triclinic Ge$_4$Se$_3$S (P$\bar{1}$, No. 2), Li substituting for Ge, ordered alloy, Wyckoff 2i, site coordination 1 S + 2 Se, d$_{avg}$ = 2.53 Å
functional: HSE06
distance from the Li atom to its nearest neighbour, S (charge -1): 2.39 Å
displacement of the Li atom from the lattice site (charge -1): 0.26 Å